SCAN predicts that a nanosheet of HfRe2S3Se3 (remark: doubtful: it includes the strain energy of another functional's geometry) has an energy of mixing from HfSSe and ReSSe as such sheets of -236.4 meV/atom.
PBEsol predicts that a nanosheet of Hf2ReS3Se3 (remark: doubtful: the cell and its end members may not have kept one structure) has an energy of mixing from HfSSe and ReSSe as such sheets of -34.24 meV/atom.